DFT results

| Formula | System | Functional | Remark | log10(r_net / s⁻¹) per site at 150 °C, competing reactions neglected | log10(r_net / s⁻¹) per site at 250 °C, competing reactions neglected | log10(r_net / s⁻¹) per site at 350 °C, competing reactions neglected | log10(r_net / s⁻¹) per site at 450 °C, competing reactions neglected |
|---|---|---|---|---|---|---|---|
| aminated monoclinic HfO2(001), with 3.8 bridging NH2 and 3.8 bridging OH per nm² | reaction O-H* + MoO2Cl2 → O-MoO2Cl* + HCl, 1.06 nm² cell, gas at 10 Pa | transition-state theory on rev-vdW-DF2//r²SCAN+rVV10 | this method missed its lab check on sticking probabilities; a lower path may exist; the adsorbed product is no minimum; the products lie above the transition state; the saddle may be that of another motion; the slab has a lower form; with estimated vibrations | 1.3 | 3.1 | 2.6 | 2.2 |